First-principles data

## HgSb2 (I4122)
r2SCAN+rVV10, from the optical spectrum results
plasma energy of the free electrons: 1.50 eV

## TbPd2Si2 (I4/mmm)
r2SCAN, from the optical spectrum results
plasma energy of the free electrons: 5.59 eV

## Fe12As5 (R32)
r2SCAN+rVV10, from the optical spectrum results
plasma energy of the free electrons: 1.68 eV

## Ca3Ni3Al (Cmcm)
r2SCAN, from the optical spectrum results
plasma energy of the free electrons: 3.30 eV

## TaW5 (Cmmm)
r2SCAN, from the optical spectrum results
plasma energy of the free electrons: 6.48 eV

## TaW7 (P4/mmm)
r2SCAN+rVV10, from the optical spectrum results
plasma energy of the free electrons: 6.41 eV

## Ni3TeSe (P21/m)
r2SCAN+rVV10, from the optical spectrum results
plasma energy of the free electrons: 2.85 eV

## Ba7Bi3O2 (I4/mmm)
r2SCAN, from the optical spectrum results
plasma energy of the free electrons: 1.81 eV

## TmTa2B6 (P6/mmm)
r2SCAN, from the optical spectrum results
plasma energy of the free electrons: 6.41 eV

## Y3Pt4Ge6 (P21/m)
r2SCAN, from the optical spectrum results
plasma energy of the free electrons: 3.81 eV

## W4Mo5 (I4/mmm)
r2SCAN, from the optical spectrum results
plasma energy of the free electrons: 7.60 eV

## Zr2Se (Pnnm)
r2SCAN, from the optical spectrum results
plasma energy of the free electrons: 2.17 eV

## Zr3Cu4Si2 (P-62m)
r2SCAN, from the optical spectrum results
plasma energy of the free electrons: 2.12 eV

## Pd2InAl (P4/mmm)
r2SCAN, from the optical spectrum results
plasma energy of the free electrons: 7.51 eV

## Sr4Rh3C5 (C2/m)
r2SCAN, from the optical spectrum results
plasma energy of the free electrons: 2.06 eV

## La2Pd5Ga3 (P-4m2)
r2SCAN, from the optical spectrum results
plasma energy of the free electrons: 3.70 eV